First-principles data

formula & system & functional & remark & Marcus barrier for hole capture in charge state -3 [eV] \\
\hline
monoclinic ZrO$_{2}$ & N interstitial, net spin 1 μB at charge -2 and 0 μB at charge -3 & HSE06 hybrid DFT & one charge is never the lowest (negative U); the carrier changes its orbital on the way; the host also self-traps holes; such barriers missed their lab check, and real ones can be far lower & 0.20 \\